orthorhombic BaYPd2Al4 (Amm2) by r2SCAN -> mean Bader charge (Ba) 1.11 e, mean Bader charge (Y) 1.64 e, mean Bader charge (Pd) -3.07 e, mean Bader charge (Al) 0.85 e
A15 W3Si (Pm-3n) by r2SCAN -> mean Bader charge (W) 0.16 e, mean Bader charge (Si) -0.47 e
tetragonal Ba8SrMg4H (I4/m) by r2SCAN -> mean Bader charge (Ba) 0.77 e, mean Bader charge (Sr) 1.10 e, mean Bader charge (Mg) -1.59 e, mean Bader charge (H) -0.85 e
orthorhombic LaNb2N4 (Cmcm) by r2SCAN -> mean Bader charge (La) 1.87 e, mean Bader charge (Nb) 2.29 e, mean Bader charge (N) -1.61 e
monoclinic NbTeSe2 (P2/m) by r²SCAN+rVV10 -> mean Bader charge (Nb) 1.56 e, mean Bader charge (Te) 0.02 e, mean Bader charge (Se) -0.79 e
trigonal Ba2YCo2F11 (P3_2) by r²SCAN+U -> mean Bader charge (Ba) 1.75 e, mean Bader charge (Y) 2.38 e, mean Bader charge (Co) 1.53 e, mean Bader charge (F) -0.81 e
orthorhombic BaTh2NpN5 (Immm) by r2SCAN -> mean Bader charge (Ba) 1.43 e, mean Bader charge (Th) 2.36 e, mean Bader charge (Np) 2.21 e, mean Bader charge (N) -1.67 e
monoclinic Ra2RuF8 (C2/m) by r2SCAN -> mean Bader charge (Ra) 1.78 e, mean Bader charge (Ru) 2.22 e, mean Bader charge (F) -0.72 e